Calculated properties

formula	system	functional	remark	minimum Zn-Cu distance between adsorbate Zn and surface Cu [Å]	maximum adsorption-induced Zn–C bond length change [Å]
ZnEt2 adsorbed on bare Cu(111)	coverage 0.67 per nm², intact	r2SCAN+rVV10	at best metastable, as a reacted form is lower in r2SCAN+rVV10	2.46	0.064